Within r2SCAN+rVV10, In4Te3 in Pnnm, No. 58 is found to have an average Bader charge of In of 0.53 e and an average Bader charge of Te of -0.71 e.
V4WFe in P4/mmm, No. 123 was studied in r²SCAN, where its average Bader charge of V equals 0.45 e, its average Bader charge of W equals -0.90 e and its average Bader charge of Fe equals -0.90 e.
Fe4OF6 in P-1, No. 2 was studied in r2SCAN+U, where its average Bader charge of Fe equals 1.56 e, its average Bader charge of O equals -1.36 e and its average Bader charge of F equals -0.82 e.
Within r²SCAN, SrLa3Ni in Pm-3m is found to have an average Bader charge of Sr of 0.84 e, an average Bader charge of La of 0.35 e and an average Bader charge of Ni of -1.90 e.
Within r²SCAN, Ca2Al3Si3O13 in P21/m, No. 11 is found to have an average Bader charge of Ca of 1.65 e, an average Bader charge of Al of 2.60 e, an average Bader charge of Si of 3.32 e and an average Bader charge of O of -1.62 e.
Sr3Ag3Al in C2/m, No. 12 was studied in r²SCAN, where its average Bader charge of Sr equals 1.29 e, its average Bader charge of Ag equals -1.41 e and its average Bader charge of Al equals 0.35 e.
Within r2SCAN+rVV10, La6PSe5 in C2/m, No. 12 is found to have an average Bader charge of La of 1.57 e, an average Bader charge of P of -1.97 e and an average Bader charge of Se of -1.49 e.
Y4GaTeSe2 in P2/m, No. 10 was studied in r2SCAN+rVV10, where its average Bader charge of Y equals 1.68 e, its average Bader charge of Ga equals -2.10 e, its average Bader charge of Te equals -1.50 e and its average Bader charge of Se equals -1.56 e.
Within r²SCAN, UAuSb2 in P4/nmm, No. 129 is found to have an average Bader charge of U of 1.52 e, an average Bader charge of Au of -0.59 e and an average Bader charge of Sb of -0.47 e.
Eu4Ge3Si in Pmm2, No. 25 was studied in r²SCAN, where its average Bader charge of Eu equals 1.19 e, its average Bader charge of Ge equals -1.21 e and its average Bader charge of Si equals -1.13 e.
Ag4Zn3In in Immm, No. 71 was studied in r²SCAN, where its average Bader charge of Ag equals -0.19 e, its average Bader charge of Zn equals 0.19 e and its average Bader charge of In equals 0.20 e.
Ca2Pd3AuAs4 in P-4m2 was studied in r²SCAN, where its average Bader charge of Ca equals 1.47 e, its average Bader charge of Pd equals -0.42 e, its average Bader charge of Au equals -0.46 e and its average Bader charge of As equals -0.30 e.